[PBEsol] HfCo2Ga5 [I4/mmm], (100) surface, 3.9 Å slab: mean density of states in a window of roughly ±0.2 eV centred on E_F = 1.029 states/eV per atom, spin polarization near the Fermi level = -38.82 %, max. atomic spin moment m_s = 0.944 μ_B